Calculated properties

Q: What does r2SCAN give for a triclinic Fe3Al3Ge2(010) slab in P-1?
A: The E_vac − E_F is 4.42 eV.

Q: What does r2SCAN give for an orthorhombic Sr4Zn3Ga(001) slab in Pmm2?
A: The adsorption energy of intact NH3 (r²SCAN) is -0.65 eV.

Q: What does r2SCAN give for tetragonal Os2Al3 in I4/mmm?
A: The bulk modulus B is 220 GPa.

Task: estimate the r2SCAN result for tetragonal Ba6ZrO8 in I4/mmm.
Answer: theoretical density 5.88 g cm⁻³, energy relative to the most stable decomposition products 24 meV per atom and cohesive energy per atom 5.73 eV/atom